Simulation summary

We ran r2SCAN+rVV10 on the band of the antisymmetric Si-Cl stretch of Cl bonded to Hf and Si (mixed with the antisymmetric Hf-O stretch of O bonded to three Hf and Si; one mode per cell) at the reacting site after the step O-H* + Si2Cl6 → O-Si(SiCl3)Cl2* + HCl (SiCl3 = trichlorosilyl) on hydroxyl-terminated monoclinic HfO2(-111) with 2.3 terminal and 2.3 bridged OH per nm² (lateral cell size 1.3 nm²) (remark: not checked against measurements; the product may have lower forms) and found that its infrared intensity (per cell, field normal to the surface) is 0.2 km/mol.
We ran rev-vdW-DF2 on the band of the C-H stretch of CH3 bonded to Mo and Si (the 3rd highest in wavenumber of 3 such; one mode per cell) at the reacting site before the step F* + SiMe3* → SiMe3F (earlier: SiMe3F dissociates at its bond to F) on clean Mo(110) surface (lateral cell size 1.1 nm²) (remark: not checked against measurements) and found that its infrared intensity (per cell, field normal to the surface) is 0.3 km/mol.
We ran GGA-PBEsol on the band of the O-H stretch of weakly hydrogen-bonded OH bonded to Hf and Si (mixed with the O-H stretch of hydrogen-bonded OH bonded to Si; one mode per cell) at the reacting site after the step O-HfCl3* + glycol → O-HfCl2(OCH2CH2OH)* + HCl (earlier: HfCl4 binds at O-H and loses Cl as HCl) on hydroxylated α-cristobalite SiO2(101) (single silanols, 4.9 OH/nm²) (lateral cell size 1.6 nm²) (remark: not checked against measurements; another conformer than in r2SCAN+rVV10; the product may have lower forms) and found that its infrared intensity (per cell, field normal to the surface) is 16 km/mol.
When the band of the bend of OH bonded to three In (the higher in wavenumber of 2 such; one mode per cell) at the reacting site before the step O-H* + MoO2Cl2 → O-MoO2Cl* + HCl on hydroxylated bixbyite-phase In2O3(111) with 3.4 × 10¹⁴ bridging OH per cm² (lateral cell size 1.8 nm²) is calculated with GGA-PBEsol (remark: not checked against measurements), the infrared intensity (per cell, field normal to the surface) is 0.9 km/mol.
When the band of the antisymmetric Ir-O stretch of O bonded to three Ir (2 modes per cell) at the reacting site after the step RuO4 → RuO3* + O* on clean Ir(111) surface (lateral cell size 1.0 nm²) is calculated with r2SCAN+rVV10 (remark: not checked against measurements; the product may have lower forms), the infrared intensity (per cell, field normal to the surface) is 0.0 km/mol.
We ran r2SCAN+rVV10 on the band of the bend of OH bonded to Ga (mixed with the bend of OH bonded to two Zn; one mode per cell) at the reacting site before the step O-H* + O-SiH3* → (O)2SiH2* + H2 (earlier: SiH3(NiPr2) binds at O-H and loses NiPr2 as HNiPr2) on amorphous InGaZnO4 with 6.9 OH per nm² (1.2 nm² cell) (remark: not checked against measurements; one small patch, and a learned potential made the glass) and found that its infrared intensity (per cell, field normal to the surface) is 6.1 km/mol.
When the band of the antisymmetric Si-H stretch of SiH3 bonded to Ge (2 modes per cell) at the reacting site after the step SiH4(g) → SiH3* + H* (at neighbouring atoms of two dimers in one row (bare Si and bare Ge)) on bare Si(001)-2×1 (lateral cell size 2.4 nm²) is calculated with r2SCAN+rVV10 (remark: not checked against measurements; the product may have lower forms), the infrared intensity (per cell, field normal to the surface) is 7.5 km/mol.
We ran GGA-PBEsol on the band of the scissor of NH2 bonded to Si (mixed with the scissor of NH2 bonded to Hf; 3 modes per cell) at the reacting site before the step N-H* + N-Hf(NH2)3* → (N)2Hf(NH2)2* + NH3 (earlier: HfCl4 binds at N-H and loses Cl as HCl, then NH3 replaces the grafted group's Cl with NH2, releasing HCl (three times)) on NH2/NH-terminated β-Si3N4(0001) (6.0 NH2 nm⁻², 6.0 NH nm⁻²) (lateral cell size 1.5 nm²) (remark: not checked against measurements) and found that its infrared intensity (per cell, field normal to the surface) is 85 km/mol.
We ran GGA-PBEsol on the band of the antisymmetric Ru-C stretch of C bonded to O and Ru (mixed with the skeletal bend at Ru bonded to six C and O; rock of CH3 bonded to C; the lower in wavenumber of 2 such; one mode per cell) at the reacting site after the step Ru(dmbd)(CO)3 → Ru(dmbd)(CO)2* + CO (dmbd = 2,3-dimethylbutadiene) on hydroxylated (0001) surface of α-Al2O3 at a bridging OH coverage of 15.3 nm⁻² (lateral cell size 1.4 nm²) (remark: not checked against measurements; the product may have lower forms) and found that its infrared intensity (per cell, field normal to the surface) is 0.5 km/mol.
We ran GGA-PBEsol on the band of the symmetric C-H stretch of CH3 bonded to C (one mode per cell) at the reacting site after the step AlMe2(OiPr) → AlMe(OiPr)* + Me* on bare Ru(0001) (1.0 nm² cell) (remark: not checked against measurements; the product may have lower forms) and found that its infrared intensity (per cell, field normal to the surface) is 6.2 km/mol.
When the band of the Si-O stretch of OH bonded to Si (the lower in wavenumber of 2 such; 6 modes per cell) at the reacting site before the step O-H* + Hf(NMe2)4 → O-Hf(NMe2)3* + HNMe2 on OH-functionalized 4H-SiC(0001) with one group per top-layer Si atom (lateral cell size 1.0 nm²) is calculated with r2SCAN+rVV10 (remark: not checked against measurements; an idealized termination), the infrared intensity (per cell, field normal to the surface) is 2.9 km/mol.
When the band of the Si-Si stretch of SiH3 bonded to Si (mixed with the motion of the slab's own bonds; one mode per cell) at the reacting site after the step SiH4(g) → SiH3* + H* (at the two atoms of one dimer (bare Si and bare Si)) on clean Si0.25Ge0.75(001)-2×1 slab (lateral cell size 2.5 nm²) is calculated with rev-vdW-DF2 (remark: not checked against measurements; the product may have lower forms), the infrared intensity (per cell, field normal to the surface) is 0.2 km/mol.
When the band of the symmetric N-C stretch of CH3 bonded to N (the higher in wavenumber of 2 such; 3 modes per cell) at the reacting site after the step Hf(NMe2)4 → Hf(NMe2)3* + NMe2* on bare (10-10) facet of AlN (lateral cell size 0.9 nm²) is calculated with r2SCAN+rVV10 (remark: not checked against measurements; the product may have lower forms), the infrared intensity (per cell, field normal to the surface) is 39 km/mol.
When the band of the bend of CH bonded to two C and Co (mixed with the C-C stretch of CH bonded to two C and Co; the highest in wavenumber of 6 such; 2 modes per cell) at the reacting site after the step CoCp(CO)2 → Co(C5H5)(CO)* + CO* on clean Rh(111) surface (lateral cell size 1.0 nm²) is calculated with GGA-PBEsol (remark: not checked against measurements; the product may have lower forms), the infrared intensity (per cell, field normal to the surface) is 0.4 km/mol.
We ran rev-vdW-DF2 on the band of the torsion of CH3 bonded to N (3 modes per cell) at the reacting site after the step Hf(NMe2)4 → Hf(NMe2)3* + NMe2* on clean Al(111) surface (lateral cell size 1.1 nm²) (remark: not checked against measurements; the product may have lower forms) and found that its infrared intensity (per cell, field normal to the surface) is 4.3 km/mol.
When the band of the Ge-H stretch of GeH bonded to three Ge (one mode per cell) beside the reacting site before the step PH3(g) → PH2* + H* (at two bonded surface atoms (bare Ge and bare Ge)) on otherwise hydrogen-terminated Ge(110) surface (lateral cell size 1.4 nm²) is calculated with GGA-PBEsol (remark: not checked against measurements), the infrared intensity (per cell, field normal to the surface) is 14 km/mol.
We ran GGA-PBEsol on the band of the umbrella of CH3 bonded to N (mixed with the antisymmetric deformation of CH3 bonded to N; antisymmetric deformation of CH3 bonded to Si; the higher in wavenumber of 2 such; one mode per cell) at the reacting site after the step SiMe3(NMe2) → SiMe3* + NMe2* on bare (10-10) facet of GaN (lateral cell size 1.0 nm²) (remark: not checked against measurements; the product may have lower forms) and found that its infrared intensity (per cell, field normal to the surface) is 0.0 km/mol.